Simulation summary

Crystal & Case & Functional & Remark & Frozen-geometry removal energy E$_{rem}$ of neutral F [eV] \\
\hline
Si(111) with one Si-H bond per outermost atom, of which 2.6 per nm² are converted to Si-F & recoil ejection of F from the surface, outermost F atom with 1 F-Si bond to the surface, recoil along the outward surface normal, 1.15 nm² cell, 0 K & DFT-r2SCAN & this method missed its lab check on differences between elements' cohesive energies & 5.81 \\